First-principles data

r2SCAN predicts that an O atom (bonded to 1 In, 1 Ga and 2 Zn; 2.24 Å from the defect) at an O vacancy (charge 0; the missing O was bonded to 2 Ga and 1 Zn; nearest metals Ga at 1.7 Å, Ga at 1.8 Å, Zn at 1.9 Å, Zn at 2.9 Å and Zn at 3.6 Å) in a-InGaZnO$_4$ (low density, 5.24 g/cc) (remark: such values missed their lab check; a learned potential made the glass) has a nuclear quadrupole coupling constant C_Q of ¹⁷O of -3.11 MHz and a quadrupolar asymmetry parameter η$_Q$ of 0.17.